1. (110)-oriented orthorhombic AIS surface, terminated by AgS over AgS and InS, from the bulk band edges: HSE IP 6.81 eV
2. (10-10)-oriented B2BaF2O6Zn3 surface (P-3), terminated by a half-occupied layer of BaZn over O: r²SCAN energy of occupied surface states above the valence band maximum 0.26 eV, surface LUMO depth below the bulk conduction band minimum 0.13 eV, azimuthally averaged tensile surface stress 0.1 N/m
3. argutite (germania), hydrogen in an interstitial position next to aluminum at the germanium position: HSE binding energy (p-type limit, EF = Ev, > 0 is attractive) 0.34 eV, binding energy (EF = Ev + Eg/2, > 0 is attractive) 0.57 eV, binding energy (n-type limit, EF = Ec, > 0 is attractive) 0.57 eV, binding energy (neutral defects, > 0 is attractive) 4.08 eV
4. (010)-oriented As4Ge2Sr3 surface (P21/c), terminated by Sr2As over As: r2SCAN+rVV10 γ_surf 0.91 J m⁻²